| compound | system | theory | remark | E_bind of Br (isolated-atom reference, positive = stable against loss of the atom), same charge 0 with and without the atom [eV] | energy gain upon attaching an isolated bromine atom with the electron chemical potential at the VBM of In0.5Ga0.5As [eV] | Br removal energy referenced to the free atom at EF = (Ec + Ev)/2 of In0.5Ga0.5As (positive if bound) [eV] | energy gain on capture of a neutral Br atom from vacuum (Fermi level at the In0.5Ga0.5As conduction-band minimum, positive if exothermic) [eV] |
|---|---|---|---|---|---|---|---|
| Br added to a Ga dangling bond backed by two As and one O, near the interface between Al2O3 and the cation-terminated (001) face of In0.5Ga0.5As | distance into In0.5Ga0.5As from interface 1: 0.4 Å (upper cation-terminated (001) face of In0.5Ga0.5As, Al2O3 overlayer) | r²SCAN | one site in one model; the site was built around H, so may be tight; a lower structure may be missing; not checked against measurements | 3.52 | 2.96 | 3.06 | 3.15 |